Computed values

B4NiY [I4/mmm, #139] | HSE (remark: doubtful: it includes the strain energy of another functional's geometry) | enthalpy of formation: -0.61 eV atom⁻¹
Si2WZr2 [P4/mbm, #127] | HSE (remark: doubtful: it includes the strain energy of another functional's geometry) | enthalpy of formation: -0.83 eV atom⁻¹
Cu4Hf3Si4 [Immm, #71] | SOGGA11 (remark: doubtful: it includes the strain energy of another functional's geometry) | enthalpy of formation: -0.40 eV atom⁻¹
Ba6N2P [C2/m, #12] | SevenNet-l3i5 (machine-learned potential) | enthalpy of formation: -0.62 eV atom⁻¹
Al4C6HfZr2 [R-3m, #166] | PET-OMAD-S (machine-learned potential) | enthalpy of formation: -0.49 eV atom⁻¹
TaW2Mo5 [P42/mmc] | MS1 (remark: doubtful: it includes the strain energy of another functional's geometry) | enthalpy of formation: -0.08 eV atom⁻¹
Zr3Mn3Ir3Si2Ge [Imm2] | r²SCAN | enthalpy of formation: -0.47 eV atom⁻¹
Ni6Ti7 [R-3m, #166] | SevenNet-l3i5 (machine-learned potential) | enthalpy of formation: -0.38 eV atom⁻¹
CoFeMnTi [F-43m, #216] | GGA-PBEsol | enthalpy of formation: -0.22 eV atom⁻¹
γ-O3W | vdW-DF-cx (remark: doubtful: it includes the strain energy of another functional's geometry) | enthalpy of formation: -2.18 eV atom⁻¹ [lab value: formation enthalpy -200.8 kcal/mol (yellow, 298 K)]
Pd2Pt6Si [Immm, #71] | PET-MAD-S 1.6 (machine-learned potential) | enthalpy of formation: -0.17 eV atom⁻¹
Bi4La3Y [Cmmm, #65] | GGA-PBEsol | enthalpy of formation: -1.03 eV atom⁻¹
BaCa2Sn [Cmcm] | rev-vdW-DF2 (remark: doubtful: it includes the strain energy of another functional's geometry) | enthalpy of formation: -0.49 eV atom⁻¹
Pd4Sc5Zn [P4/mmm, #123] | LDA (remark: doubtful: it includes the strain energy of another functional's geometry) | enthalpy of formation: -0.79 eV atom⁻¹
NbS2 [P-6m2, #187] | PET-OMat-S (machine-learned potential) (remark: doubtful: it includes the strain energy of another functional's geometry) | enthalpy of formation: -1.02 eV atom⁻¹ [lab value: NbS2 (phase not stated): formation enthalpy -356 kJ/mol, or -1.23 eV/atom (298.15 K)]
AuGeLa2 [P4/mmm, #123] | r²SCAN | enthalpy of formation: -0.82 eV atom⁻¹